Relaxed structures from a DFT study of interstitial Li at the threading edge (a-type) dislocation in SiC (P63mc)

They can include metastable forms and reference structures, such as a clean host or a free molecule. Learned potentials proposed many of the starting structures, and made any amorphous part.

The defect in the dipole's cell (C240LiSi240, net moment 1 μB), relaxed in r2SCAN:
481
Lattice="13.9724 -16.1839 0.0157 16.7774 16.1839 -0.0009 0 0 10.0766" pbc="T T T"
Si 7.484 -5.981 0.006
Si 3.01 -3.274 0.007
Si 8.902 -3.334 0.009
Si 11.849 -3.2 0.007
Si 9.941 -0.523 0.006
Si 23.366 -0.297 0.03
Si 4.051 2.113 0.01
Si 7.644 2.102 0.022
Si 22.563 2.523 0.021
Si 19.814 2.567 0.018
Si 24.184 5.045 0.009
Si 18.182 5.119 0.008
Si 21.185 5.184 0.018
Si 19.652 7.719 0.007
Si 22.727 7.675 0.007
Si 21.202 10.24 0.004
Si 18.174 10.34 0.003
Si 16.815 13.044 0.001
Si 4.807 -0.774 0.077
Si 7.111 -0.803 0.112
Si 19.142 -0.256 0.08
C 14.851 -13.964 1.899
C 10.429 -11.254 1.891
C 13.498 -11.274 1.897
C 16.631 -11.306 1.907
C 8.994 -8.603 1.886
C 12.037 -8.607 1.893
C 15.118 -8.585 1.899
C 18.236 -8.554 1.905
C 21.332 -8.53 1.907
C 7.482 -6.016 1.878
C 10.501 -5.968 1.888
C 13.528 -5.905 1.894
C 16.617 -5.839 1.897
C 19.763 -5.706 1.909
C 22.897 -5.738 1.902
C 5.958 -3.476 1.85
C 8.905 -3.369 1.885
C 3.026 -3.268 1.888
C 11.847 -3.226 1.896
C 14.879 -3.165 1.897
C 24.628 -3.078 1.905
C 18.009 -3.046 1.902
C 21.384 -2.879 1.895
C 7.295 -0.761 1.937
C 4.678 -0.682 1.927
C 1.843 -0.493 1.875
C 10.025 -0.545 1.885
C 12.953 -0.454 1.888
C 15.946 -0.389 1.888
C 26.56 -0.414 1.897
C 29.605 -0.444 1.896
C 23.51 -0.314 1.897
C 18.873 -0.122 1.894
C 4.109 2.1 1.896
C 7.501 2.06 1.903
C 10.766 2.216 1.893
C 13.865 2.301 1.882
C 25.502 2.305 1.883
C 28.522 2.251 1.892
C 16.83 2.408 1.863
C 22.573 2.449 1.887
C 19.742 2.549 1.875
C 5.819 4.823 1.892
C 8.973 4.892 1.9
C 12.096 4.978 1.891
C 15.15 5.041 1.883
C 24.186 5.011 1.885
C 18.158 5.099 1.882
C 21.18 5.119 1.888
C 22.722 7.638 1.881
C 10.467 7.679 1.891
C 13.561 7.7 1.887
C 16.612 7.714 1.885
C 19.652 7.683 1.883
C 21.201 10.209 1.877
C 18.18 10.326 1.885
C 12.059 10.387 1.887
C 15.142 10.374 1.886
C 16.824 13.029 1.887
C 13.773 13.06 1.887
Si 13.218 -14.86 2.526
Si 11.923 -12.162 2.525
Si 15.021 -12.181 2.523
Si 10.499 -9.496 2.525
Si 13.566 -9.493 2.526
Si 16.673 -9.486 2.525
Si 19.79 -9.5 2.524
Si 8.998 -6.868 2.525
Si 5.947 -6.829 2.524
Si 12.028 -6.841 2.524
Si 15.095 -6.783 2.524
Si 18.218 -6.698 2.525
Si 21.327 -6.663 2.527
Si 4.451 -4.256 2.516
Si 7.453 -4.301 2.517
Si 10.418 -4.217 2.522
Si 13.407 -4.12 2.523
Si 16.505 -4.031 2.523
Si 26.146 -4.01 2.532
Si 22.967 -3.901 2.538
Si 19.728 -3.812 2.535
Si 5.977 -1.776 2.511
Si 8.724 -1.624 2.521
Si 3.194 -1.506 2.534
Si 11.559 -1.44 2.519
Si 14.535 -1.376 2.511
Si 17.619 -1.258 2.507
Si 24.946 -1.306 2.53
Si 28.023 -1.348 2.529
Si 5.713 0.977 2.471
Si 9.275 1.176 2.504
Si 2.375 1.256 2.505
Si 12.425 1.321 2.511
Si 15.454 1.393 2.507
Si 23.947 1.446 2.526
Si 26.935 1.356 2.526
Si 18.367 1.552 2.488
Si 4.211 3.919 2.5
Si 7.417 3.9 2.5
Si 10.586 4.022 2.51
Si 13.674 4.093 2.513
Si 25.65 4.068 2.523
Si 16.689 4.166 2.511
Si 22.647 4.188 2.535
Si 19.683 4.261 2.532
Si 8.926 6.731 2.514
Si 24.228 6.748 2.525
Si 12.032 6.782 2.516
Si 15.098 6.812 2.518
Si 18.13 6.835 2.523
Si 21.181 6.832 2.528
Si 19.667 9.408 2.523
Si 10.479 9.502 2.515
Si 13.589 9.484 2.517
Si 16.643 9.468 2.521
Si 15.264 12.145 2.518
Si 18.272 12.075 2.522
Si 17.073 14.804 2.516
Si 21.854 -1.083 2.619
Si 21.105 1.557 2.621
C 5.956 -1.865 4.328
C 13.266 -14.865 4.426
C 11.944 -12.17 4.421
C 15.039 -12.185 4.423
C 10.507 -9.505 4.417
C 13.575 -9.5 4.421
C 16.679 -9.489 4.427
C 19.792 -9.515 4.433
C 9.001 -6.879 4.408
C 12.028 -6.852 4.416
C 5.944 -6.838 4.404
C 15.091 -6.79 4.424
C 18.218 -6.707 4.432
C 21.328 -6.682 4.435
C 4.445 -4.284 4.389
C 7.454 -4.332 4.393
C 10.415 -4.244 4.405
C 13.386 -4.136 4.418
C 16.489 -4.04 4.428
C 23 -3.978 4.447
C 26.175 -4.021 4.433
C 19.738 -3.813 4.439
C 8.75 -1.703 4.401
C 3.238 -1.528 4.408
C 11.516 -1.468 4.414
C 14.479 -1.402 4.408
C 28.081 -1.36 4.424
C 17.534 -1.301 4.398
C 22.022 -1.292 4.387
C 25.026 -1.319 4.42
C 5.658 1.057 4.416
C 9.25 1.176 4.422
C 2.413 1.26 4.416
C 12.37 1.309 4.417
C 26.981 1.346 4.421
C 15.391 1.381 4.413
C 23.981 1.418 4.412
C 18.277 1.605 4.395
C 21.095 1.616 4.436
C 4.214 3.927 4.41
C 7.408 3.871 4.414
C 10.572 4.009 4.414
C 13.653 4.077 4.414
C 25.665 4.056 4.418
C 16.662 4.169 4.409
C 22.663 4.193 4.412
C 19.654 4.275 4.409
C 8.921 6.713 4.417
C 24.234 6.747 4.411
C 12.03 6.766 4.416
C 15.092 6.806 4.412
C 18.119 6.836 4.407
C 21.178 6.829 4.406
C 19.665 9.398 4.401
C 10.492 9.474 4.42
C 13.598 9.475 4.414
C 16.648 9.464 4.408
C 15.291 12.135 4.41
C 18.291 12.065 4.402
C 17.126 14.788 4.411
Si 14.88 -13.97 5.046
Si 10.441 -11.265 5.046
Si 13.512 -11.282 5.044
Si 16.637 -11.312 5.039
Si 8.998 -8.611 5.045
Si 12.04 -8.617 5.044
Si 15.118 -8.593 5.043
Si 18.237 -8.566 5.043
Si 21.331 -8.545 5.045
Si 7.479 -6.036 5.044
Si 10.496 -5.985 5.044
Si 13.518 -5.917 5.043
Si 16.61 -5.848 5.044
Si 22.919 -5.779 5.048
Si 19.765 -5.723 5.04
Si 5.954 -3.523 5.047
Si 8.894 -3.425 5.049
Si 3.05 -3.284 5.035
Si 11.818 -3.244 5.041
Si 14.846 -3.177 5.04
Si 17.995 -3.059 5.045
Si 24.66 -3.087 5.045
Si 21.47 -2.939 5.04
Si 4.792 -0.701 5.002
Si 12.882 -0.468 5.045
Si 15.846 -0.383 5.042
Si 23.562 -0.355 5.007
Si 26.625 -0.425 5.045
Si 7.489 2.017 5.038
Si 4.108 2.113 5.022
Si 10.738 2.21 5.037
Si 28.555 2.24 5.047
Si 13.822 2.289 5.04
Si 25.522 2.286 5.048
Si 22.581 2.437 5.036
Si 19.717 2.547 5.045
Si 5.817 4.809 5.029
Si 8.963 4.868 5.026
Si 12.085 4.964 5.033
Si 15.133 5.037 5.038
Si 24.195 5.008 5.046
Si 18.142 5.104 5.044
Si 21.176 5.104 5.038
Si 22.719 7.628 5.044
Si 10.471 7.659 5.032
Si 13.562 7.693 5.036
Si 16.611 7.712 5.039
Si 19.65 7.677 5.041
Si 21.199 10.195 5.042
Si 18.19 10.319 5.038
Si 12.074 10.377 5.035
Si 15.155 10.369 5.037
Si 16.857 13.021 5.036
Si 13.81 13.055 5.033
Si 7.267 -1.025 5.099
Si 9.953 -0.563 5.063
Si 1.919 -0.503 5.057
Si 29.668 -0.454 5.053
Si 18.632 -0.046 5.053
Si 16.771 2.424 5.05
Li 21.063 -0.106 5.606
C 14.869 -13.965 6.941
C 13.505 -11.269 6.934
C 16.629 -11.303 6.935
C 10.439 -11.248 6.932
C 9.004 -8.583 6.926
C 12.04 -8.597 6.931
C 15.117 -8.583 6.936
C 18.235 -8.569 6.942
C 21.333 -8.542 6.945
C 7.485 -6.002 6.918
C 10.494 -5.949 6.926
C 13.521 -5.896 6.933
C 16.615 -5.842 6.94
C 19.755 -5.731 6.942
C 5.954 -3.5 6.908
C 8.87 -3.352 6.915
C 3.042 -3.281 6.905
C 11.813 -3.219 6.926
C 14.859 -3.16 6.931
C 18.002 -3.061 6.94
C 24.609 -3.063 6.944
C 5.132 -0.784 6.876
C 6.77 -0.808 6.889
C 2.041 -0.508 6.939
C 9.8 -0.548 6.94
C 12.862 -0.463 6.93
C 15.902 -0.404 6.922
C 26.61 -0.419 6.935
C 29.687 -0.45 6.941
C 18.974 -0.298 6.855
C 23.553 -0.331 6.907
C 4.108 2.117 6.925
C 7.58 2.092 6.935
C 10.786 2.232 6.933
C 28.545 2.248 6.936
C 13.864 2.299 6.931
C 25.519 2.303 6.934
C 16.851 2.383 6.932
C 22.626 2.547 6.908
C 19.728 2.592 6.918
C 5.829 4.802 6.931
C 8.99 4.904 6.922
C 12.103 4.988 6.926
C 15.156 5.04 6.926
C 18.152 5.124 6.922
C 24.205 5.051 6.925
C 21.179 5.171 6.909
C 10.469 7.684 6.929
C 13.565 7.708 6.927
C 16.612 7.728 6.923
C 19.647 7.708 6.917
C 22.724 7.666 6.919
C 21.198 10.22 6.915
C 18.184 10.336 6.917
C 12.058 10.398 6.929
C 15.148 10.386 6.924
C 16.852 13.033 6.92
C 13.786 13.067 6.923
C 22.886 -5.737 6.951
C 21.326 -2.867 6.95
Si 4.58 -2.493 7.547
Si 16.523 -13.107 7.569
Si 13.359 -13.047 7.567
Si 11.99 -10.369 7.565
Si 15.082 -10.387 7.564
Si 18.228 -10.425 7.565
Si 8.963 -10.318 7.568
Si 7.488 -7.717 7.565
Si 10.52 -7.706 7.565
Si 13.566 -7.689 7.564
Si 16.662 -7.665 7.564
Si 19.777 -7.602 7.564
Si 22.877 -7.584 7.57
Si 5.957 -5.184 7.565
Si 8.962 -5.098 7.568
Si 11.966 -5.005 7.562
Si 15.022 -4.962 7.562
Si 18.135 -4.881 7.562
Si 24.493 -4.863 7.566
Si 21.319 -4.769 7.567
Si 7.341 -2.547 7.57
Si 10.243 -2.33 7.564
Si 13.252 -2.254 7.56
Si 16.327 -2.194 7.56
Si 26.264 -2.19 7.566
Si 19.517 -2.075 7.552
Si 23.09 -2.08 7.569
Si 3.759 0.342 7.566
Si 8.084 0.339 7.586
Si 0.566 0.447 7.56
Si 11.224 0.456 7.568
Si 14.278 0.523 7.567
Si 25.169 0.539 7.564
Si 28.217 0.481 7.569
Si 17.267 0.628 7.566
Si 20.087 0.933 7.603
Si 22.352 0.864 7.58
Si 5.837 2.931 7.568
Si 9.118 3.096 7.557
Si 12.267 3.198 7.56
Si 27.074 3.172 7.567
Si 15.303 3.269 7.567
Si 24.127 3.322 7.569
Si 18.243 3.401 7.574
Si 21.193 3.483 7.565
Si 7.385 5.78 7.552
Si 10.516 5.866 7.554
Si 13.607 5.923 7.558
Si 16.637 5.979 7.563
Si 19.657 5.994 7.565
Si 22.714 5.953 7.567
Si 21.189 8.508 7.562
Si 12.02 8.6 7.555
Si 15.097 8.616 7.558
Si 18.143 8.593 7.559
Si 19.729 11.158 7.558
Si 13.637 11.288 7.554
Si 16.706 11.264 7.556
Si 18.427 13.902 7.556
Si 15.386 13.961 7.553
C 7.49 -7.701 9.445
C 5.961 -5.153 9.436
C 4.523 -2.479 9.429
C 7.399 -2.504 9.436
C 3.57 0.371 9.435
C 8.282 0.379 9.442
C 11.336 0.478 9.448
C 17.435 0.614 9.435
C 15.351 3.28 9.445
C 24.091 3.317 9.444
C 18.292 3.39 9.439
C 21.199 3.518 9.432
C 16.652 5.979 9.447
C 19.663 6.007 9.444
C 22.717 5.968 9.444
C 21.194 8.52 9.444
C 18.14 8.599 9.447
C 19.716 11.164 9.447
C 16.69 11.273 9.45
C 18.377 13.914 9.447
C 15.338 13.969 9.449
C 14.441 -15.723 9.459
C 16.494 -13.097 9.471
C 13.323 -13.037 9.462
C 11.976 -10.36 9.457
C 15.072 -10.378 9.466
C 18.228 -10.424 9.472
C 8.95 -10.314 9.45
C 10.521 -7.697 9.453
C 13.567 -7.678 9.46
C 16.665 -7.658 9.466
C 19.776 -7.59 9.472
C 22.877 -7.577 9.473
C 8.978 -5.08 9.45
C 11.982 -4.987 9.458
C 15.039 -4.947 9.46
C 18.147 -4.866 9.465
C 24.48 -4.855 9.467
C 21.315 -4.763 9.473
C 10.295 -2.305 9.453
C 13.304 -2.236 9.457
C 16.378 -2.177 9.461
C 26.216 -2.185 9.466
C 23.036 -2.081 9.472
C 19.568 -2.048 9.477
C 14.379 0.537 9.452
C 28.135 0.49 9.46
C 25.041 0.55 9.457
C 22.04 0.844 9.45
C 20.406 0.882 9.456
C 5.842 2.891 9.466
C 9.152 3.113 9.464
C 12.31 3.213 9.455
C 27.038 3.184 9.452
C 7.387 5.784 9.459
C 10.527 5.877 9.458
C 13.622 5.933 9.451
C 12.018 8.608 9.453
C 15.096 8.621 9.45
C 13.62 11.295 9.451
Si 14.819 -13.959 10.086
Si 13.484 -11.263 10.084
Si 16.613 -11.298 10.086
Si 10.419 -11.24 10.084
Si 8.995 -8.578 10.084
Si 12.034 -8.59 10.083
Si 15.112 -8.576 10.082
Si 18.234 -8.563 10.083
Si 21.332 -8.532 10.086
Si 10.502 -5.942 10.083
Si 13.531 -5.885 10.081
Si 16.623 -5.831 10.079
Si 19.756 -5.728 10.085
Si 22.884 -5.728 10.082
Si 5.954 -3.437 10.065
Si 14.893 -3.144 10.08
Si 24.583 -3.051 10.086
Si 18.033 -3.043 10.08
Si 21.325 -2.893 10.079
Si 1.909 -0.496 10.069
Si 12.951 -0.444 10.08
Si 16.007 -0.382 10.079
Si 26.512 -0.405 10.087
Si 29.603 -0.44 10.087
Si 10.841 2.245 10.078
Si 13.922 2.314 10.075
Si 25.468 2.313 10.081
Si 28.495 2.256 10.083
Si 16.918 2.388 10.068
Si 5.829 4.803 10.069
Si 9.005 4.919 10.077
Si 12.124 5.001 10.075
Si 15.179 5.05 10.076
Si 10.474 7.695 10.072
Si 13.569 7.716 10.074
Si 16.618 7.729 10.079
Si 12.048 10.408 10.071
Si 15.137 10.392 10.075
Si 13.752 13.078 10.074

The defect in the dipole's cell (C240LiSi240, net moment 1 μB), relaxed in r2SCAN:
481
Lattice="13.9724 -16.1839 0.0157 16.7774 16.1839 -0.0009 0 0 10.0766" pbc="T T T"
Si 3.008 -3.273 0.005
Si 8.901 -3.332 0.01
Si 11.849 -3.198 0.012
Si 14.895 -3.142 0.015
Si 18.036 -3.042 0.02
Si 9.94 -0.523 0.011
Si 12.951 -0.444 0.015
Si 16.007 -0.381 0.034
Si 4.05 2.111 0.01
Si 7.645 2.099 0.025
Si 10.843 2.243 0.009
Si 13.924 2.311 0.011
Si 16.921 2.386 0.012
Si 9.006 4.914 0.003
Si 12.125 4.996 0.004
Si 15.179 5.048 0.006
Si 4.804 -0.774 0.076
Si 7.108 -0.803 0.112
Si 19.165 -0.25 0.122
C 5.956 -3.476 1.849
C 22.624 2.504 1.829
C 19.696 2.614 1.836
C 14.849 -13.964 1.896
C 10.432 -11.252 1.883
C 13.499 -11.273 1.894
C 16.631 -11.309 1.906
C 9.002 -8.593 1.879
C 12.039 -8.605 1.89
C 15.118 -8.586 1.9
C 18.235 -8.559 1.906
C 21.332 -8.539 1.909
C 7.483 -6.012 1.876
C 10.503 -5.963 1.887
C 13.53 -5.904 1.897
C 16.618 -5.839 1.902
C 22.908 -5.775 1.899
C 19.765 -5.719 1.911
C 8.904 -3.365 1.886
C 3.023 -3.267 1.887
C 11.848 -3.223 1.9
C 14.881 -3.163 1.908
C 24.629 -3.085 1.9
C 18.017 -3.041 1.92
C 21.421 -2.976 1.869
C 7.289 -0.759 1.938
C 4.674 -0.683 1.926
C 1.839 -0.493 1.873
C 10.024 -0.544 1.889
C 12.955 -0.454 1.899
C 15.957 -0.39 1.916
C 26.561 -0.412 1.886
C 29.602 -0.443 1.892
C 23.51 -0.316 1.86
C 4.108 2.098 1.896
C 7.502 2.058 1.906
C 10.769 2.215 1.899
C 13.871 2.3 1.895
C 25.5 2.304 1.869
C 28.522 2.252 1.885
C 16.842 2.408 1.886
C 5.819 4.818 1.894
C 8.974 4.887 1.903
C 12.099 4.973 1.897
C 15.151 5.04 1.891
C 24.205 5.034 1.867
C 18.14 5.122 1.878
C 21.182 5.135 1.878
C 22.725 7.646 1.875
C 10.471 7.666 1.893
C 13.561 7.697 1.89
C 16.606 7.722 1.885
C 19.649 7.691 1.879
C 21.2 10.213 1.874
C 18.177 10.329 1.883
C 12.06 10.381 1.886
C 15.138 10.377 1.885
C 16.821 13.03 1.885
C 13.771 13.061 1.884
C 18.958 -0.129 1.967
Si 13.218 -14.859 2.522
Si 11.925 -12.16 2.519
Si 15.021 -12.182 2.521
Si 10.502 -9.492 2.52
Si 13.567 -9.492 2.524
Si 16.672 -9.489 2.526
Si 19.788 -9.506 2.526
Si 9.001 -6.86 2.522
Si 5.947 -6.822 2.521
Si 12.029 -6.837 2.525
Si 15.095 -6.783 2.527
Si 18.215 -6.705 2.528
Si 21.327 -6.68 2.53
Si 4.449 -4.253 2.515
Si 7.453 -4.297 2.516
Si 10.418 -4.212 2.524
Si 13.408 -4.118 2.529
Si 16.507 -4.029 2.535
Si 22.992 -3.969 2.541
Si 26.151 -4.015 2.53
Si 19.724 -3.837 2.542
Si 5.973 -1.776 2.512
Si 8.72 -1.62 2.524
Si 3.191 -1.506 2.532
Si 11.559 -1.438 2.527
Si 14.539 -1.373 2.532
Si 24.966 -1.308 2.525
Si 28.023 -1.348 2.525
Si 17.637 -1.242 2.549
Si 5.718 0.971 2.47
Si 9.28 1.178 2.509
Si 2.375 1.255 2.503
Si 12.43 1.321 2.522
Si 15.463 1.392 2.528
Si 23.944 1.448 2.514
Si 26.936 1.359 2.517
Si 18.383 1.546 2.517
Si 4.211 3.915 2.5
Si 7.418 3.896 2.502
Si 10.589 4.018 2.515
Si 13.677 4.089 2.523
Si 25.655 4.073 2.513
Si 16.689 4.166 2.524
Si 22.672 4.242 2.52
Si 19.661 4.312 2.526
Si 8.928 6.722 2.517
Si 12.035 6.773 2.52
Si 15.097 6.811 2.522
Si 21.182 6.848 2.522
Si 24.238 6.766 2.517
Si 18.121 6.85 2.523
Si 19.665 9.413 2.521
Si 10.487 9.481 2.516
Si 13.59 9.481 2.518
Si 16.639 9.473 2.521
Si 15.262 12.146 2.517
Si 18.269 12.077 2.52
Si 17.07 14.805 2.513
Si 22.086 -1.346 2.577
Si 21.13 1.899 2.602
Li 20.44 -0.151 3.733
C 5.952 -1.865 4.328
C 22.043 -1.313 4.333
C 21.125 1.716 4.337
C 13.264 -14.865 4.421
C 11.945 -12.169 4.415
C 15.038 -12.186 4.421
C 10.508 -9.503 4.411
C 13.574 -9.5 4.42
C 16.678 -9.492 4.428
C 19.79 -9.52 4.435
C 9.002 -6.872 4.405
C 12.027 -6.851 4.416
C 5.943 -6.833 4.401
C 15.089 -6.794 4.427
C 18.216 -6.711 4.434
C 21.326 -6.688 4.437
C 4.442 -4.282 4.387
C 7.452 -4.328 4.392
C 10.412 -4.24 4.407
C 13.382 -4.137 4.424
C 16.48 -4.049 4.438
C 22.993 -3.985 4.449
C 26.172 -4.022 4.43
C 19.729 -3.814 4.443
C 8.743 -1.699 4.403
C 3.233 -1.529 4.406
C 11.508 -1.466 4.421
C 14.46 -1.402 4.426
C 28.076 -1.36 4.419
C 17.478 -1.306 4.439
C 25.011 -1.309 4.414
C 5.657 1.054 4.416
C 9.25 1.177 4.426
C 2.411 1.259 4.414
C 12.37 1.309 4.428
C 26.981 1.347 4.41
C 15.393 1.375 4.431
C 23.979 1.422 4.394
C 18.288 1.576 4.425
C 4.214 3.924 4.41
C 7.408 3.869 4.417
C 10.573 4.007 4.42
C 13.655 4.074 4.423
C 25.666 4.06 4.406
C 16.664 4.162 4.421
C 22.677 4.219 4.396
C 19.649 4.282 4.404
C 8.921 6.709 4.42
C 12.031 6.762 4.42
C 15.092 6.803 4.416
C 18.117 6.84 4.406
C 21.177 6.836 4.398
C 24.239 6.76 4.402
C 19.663 9.401 4.399
C 10.492 9.469 4.42
C 13.597 9.474 4.415
C 16.646 9.465 4.408
C 15.288 12.136 4.408
C 18.288 12.066 4.4
C 17.122 14.788 4.409
Si 14.879 -13.971 5.044
Si 10.443 -11.263 5.038
Si 13.512 -11.282 5.041
Si 16.636 -11.314 5.039
Si 9.001 -8.603 5.04
Si 12.041 -8.616 5.042
Si 15.117 -8.595 5.044
Si 18.235 -8.57 5.045
Si 21.33 -8.551 5.048
Si 7.479 -6.032 5.041
Si 10.496 -5.98 5.044
Si 13.517 -5.917 5.046
Si 16.606 -5.853 5.049
Si 19.76 -5.729 5.044
Si 5.951 -3.522 5.046
Si 8.891 -3.421 5.05
Si 3.047 -3.283 5.034
Si 11.815 -3.241 5.046
Si 24.657 -3.087 5.041
Si 21.445 -2.942 5.049
Si 4.787 -0.702 5.002
Si 29.664 -0.453 5.049
Si 26.618 -0.424 5.038
Si 23.529 -0.343 5.007
Si 7.492 2.016 5.041
Si 4.108 2.111 5.021
Si 10.74 2.208 5.044
Si 28.555 2.241 5.04
Si 25.525 2.288 5.034
Si 19.711 2.544 5.04
Si 22.601 2.463 5.016
Si 5.817 4.806 5.031
Si 8.964 4.865 5.03
Si 12.087 4.96 5.04
Si 15.135 5.032 5.046
Si 24.205 5.025 5.037
Si 18.138 5.107 5.047
Si 21.175 5.112 5.029
Si 22.719 7.634 5.038
Si 10.472 7.653 5.035
Si 13.562 7.69 5.039
Si 16.608 7.713 5.041
Si 19.648 7.681 5.038
Si 21.197 10.198 5.039
Si 18.187 10.321 5.036
Si 12.072 10.375 5.035
Si 15.153 10.37 5.037
Si 16.854 13.021 5.034
Si 13.807 13.055 5.031
Si 22.917 -5.786 5.053
Si 14.839 -3.176 5.05
Si 17.971 -3.056 5.06
Si 7.26 -1.02 5.099
Si 9.948 -0.562 5.068
Si 1.916 -0.503 5.055
Si 12.875 -0.47 5.056
Si 15.84 -0.399 5.064
Si 13.826 2.284 5.053
Si 16.78 2.407 5.069
Si 18.631 -0.101 5.156
C 14.867 -13.966 6.938
C 13.505 -11.27 6.931
C 16.628 -11.306 6.935
C 10.44 -11.248 6.924
C 9.006 -8.579 6.92
C 12.04 -8.597 6.929
C 15.116 -8.585 6.937
C 18.234 -8.573 6.944
C 21.331 -8.547 6.947
C 7.484 -6 6.916
C 10.494 -5.947 6.925
C 13.52 -5.897 6.936
C 16.613 -5.847 6.947
C 19.751 -5.737 6.944
C 5.952 -3.5 6.907
C 8.867 -3.35 6.916
C 3.04 -3.281 6.904
C 11.811 -3.218 6.93
C 14.855 -3.163 6.941
C 24.605 -3.066 6.939
C 5.129 -0.784 6.876
C 6.766 -0.808 6.89
C 2.037 -0.509 6.937
C 9.795 -0.548 6.945
C 12.851 -0.463 6.942
C 29.684 -0.45 6.937
C 26.608 -0.419 6.928
C 23.553 -0.337 6.893
C 4.107 2.115 6.925
C 7.579 2.091 6.938
C 10.785 2.231 6.94
C 28.544 2.248 6.929
C 13.862 2.297 6.944
C 25.519 2.302 6.917
C 22.623 2.539 6.882
C 19.734 2.574 6.905
C 5.828 4.799 6.933
C 8.99 4.901 6.926
C 12.104 4.985 6.932
C 15.156 5.035 6.933
C 18.152 5.119 6.922
C 24.207 5.054 6.914
C 21.179 5.171 6.898
C 10.469 7.68 6.931
C 13.564 7.705 6.929
C 16.611 7.726 6.923
C 19.646 7.708 6.914
C 22.724 7.668 6.913
C 21.196 10.221 6.912
C 18.182 10.336 6.916
C 12.056 10.395 6.929
C 15.146 10.385 6.924
C 16.849 13.032 6.918
C 13.783 13.066 6.92
C 22.884 -5.743 6.951
C 17.995 -3.068 6.956
C 21.317 -2.865 6.952
C 15.879 -0.404 6.951
C 18.867 -0.3 6.972
C 16.847 2.366 6.952
Si 4.577 -2.493 7.546
Si 25.161 0.537 7.547
Si 22.315 0.836 7.521
Si 24.126 3.32 7.544
Si 21.19 3.475 7.542
Si 16.522 -13.109 7.567
Si 13.358 -13.048 7.563
Si 11.99 -10.368 7.561
Si 15.082 -10.388 7.563
Si 18.227 -10.428 7.566
Si 8.965 -10.315 7.559
Si 7.489 -7.714 7.561
Si 10.522 -7.703 7.563
Si 13.566 -7.689 7.564
Si 16.661 -7.667 7.567
Si 19.776 -7.607 7.566
Si 22.877 -7.592 7.571
Si 5.956 -5.183 7.563
Si 8.961 -5.096 7.567
Si 11.966 -5.003 7.565
Si 15.021 -4.962 7.568
Si 18.132 -4.882 7.569
Si 24.491 -4.867 7.563
Si 21.314 -4.774 7.561
Si 7.339 -2.546 7.57
Si 10.241 -2.329 7.567
Si 13.249 -2.253 7.568
Si 16.318 -2.192 7.576
Si 26.26 -2.191 7.559
Si 19.494 -2.056 7.579
Si 23.079 -2.081 7.554
Si 3.756 0.341 7.566
Si 8.081 0.338 7.588
Si 0.563 0.447 7.557
Si 11.221 0.454 7.575
Si 14.273 0.518 7.582
Si 28.214 0.48 7.563
Si 17.26 0.603 7.622
Si 20.091 0.888 7.565
Si 5.837 2.928 7.57
Si 9.119 3.093 7.561
Si 12.269 3.194 7.568
Si 27.073 3.172 7.557
Si 15.307 3.261 7.579
Si 18.242 3.387 7.565
Si 7.385 5.775 7.554
Si 10.517 5.86 7.557
Si 13.608 5.919 7.563
Si 16.636 5.976 7.564
Si 19.656 5.992 7.559
Si 22.714 5.954 7.556
Si 21.188 8.509 7.558
Si 12.019 8.596 7.556
Si 15.096 8.614 7.558
Si 18.141 8.593 7.558
Si 19.728 11.159 7.556
Si 13.635 11.287 7.552
Si 16.704 11.264 7.555
Si 18.424 13.902 7.554
Si 15.383 13.961 7.55
C 8.955 -10.307 9.44
C 7.492 -7.697 9.44
C 5.961 -5.152 9.434
C 8.979 -5.078 9.45
C 4.521 -2.479 9.428
C 7.398 -2.504 9.436
C 3.567 0.37 9.434
C 8.279 0.378 9.444
C 25.041 0.552 9.441
C 22.042 0.853 9.423
C 27.039 3.185 9.443
C 24.101 3.327 9.416
C 18.284 3.394 9.429
C 21.198 3.528 9.41
C 16.648 5.982 9.448
C 19.66 6.011 9.439
C 22.719 5.974 9.434
C 21.193 8.522 9.44
C 18.137 8.601 9.445
C 19.714 11.165 9.445
C 13.617 11.295 9.449
C 16.687 11.274 9.448
C 18.374 13.914 9.445
C 15.335 13.969 9.446
C 14.438 -15.723 9.456
C 16.493 -13.099 9.47
C 13.322 -13.037 9.458
C 11.978 -10.359 9.453
C 15.072 -10.379 9.465
C 18.227 -10.428 9.473
C 10.524 -7.693 9.45
C 13.569 -7.677 9.461
C 16.665 -7.66 9.469
C 19.775 -7.597 9.474
C 22.877 -7.587 9.473
C 11.983 -4.985 9.46
C 15.041 -4.947 9.466
C 18.148 -4.868 9.474
C 24.478 -4.86 9.465
C 21.316 -4.78 9.464
C 10.294 -2.304 9.456
C 13.305 -2.235 9.465
C 16.38 -2.176 9.478
C 26.213 -2.185 9.461
C 19.578 -2.056 9.506
C 23.033 -2.086 9.46
C 11.334 0.478 9.456
C 14.376 0.536 9.469
C 28.133 0.491 9.454
C 17.43 0.618 9.493
C 20.405 0.889 9.451
C 5.841 2.888 9.467
C 9.152 3.11 9.468
C 12.311 3.211 9.464
C 15.352 3.278 9.46
C 7.387 5.778 9.461
C 10.528 5.872 9.461
C 13.622 5.93 9.456
C 12.017 8.604 9.454
C 15.093 8.622 9.45
Si 22.571 2.534 10.041
Si 14.818 -13.96 10.083
Si 13.485 -11.262 10.081
Si 16.612 -11.3 10.086
Si 10.421 -11.237 10.075
Si 8.999 -8.571 10.078
Si 12.036 -8.588 10.08
Si 15.113 -8.577 10.083
Si 18.233 -8.567 10.085
Si 21.332 -8.54 10.087
Si 7.484 -5.977 10.08
Si 10.503 -5.938 10.082
Si 13.532 -5.883 10.084
Si 16.623 -5.832 10.084
Si 19.754 -5.737 10.085
Si 22.886 -5.743 10.076
Si 5.952 -3.436 10.064
Si 24.581 -3.055 10.077
Si 21.328 -2.921 10.057
Si 1.907 -0.496 10.067
Si 26.511 -0.404 10.074
Si 29.601 -0.44 10.083
Si 23.363 -0.29 10.063
Si 25.468 2.315 10.064
Si 28.494 2.257 10.076
Si 19.807 2.575 10.057
Si 5.828 4.798 10.071
Si 18.177 5.123 10.077
Si 24.19 5.053 10.067
Si 21.185 5.191 10.081
Si 10.476 7.686 10.073
Si 13.568 7.713 10.077
Si 16.615 7.731 10.079
Si 19.65 7.722 10.079
Si 22.728 7.68 10.077
Si 21.201 10.242 10.078
Si 18.172 10.342 10.078
Si 12.048 10.404 10.07
Si 15.135 10.393 10.074
Si 16.813 13.044 10.075
Si 13.75 13.077 10.07
